Crystal  Symmetry  System  Method  Calculated band gap [eV]
Cd₂Br₃Cl₃  No. 5  -  HSE06 hybrid DFT  3.9
BiZnCsF₆  No. 149  biaxial ε∥ = -1.5%, (101̄0) plane  rev-vdW-DF2  4.4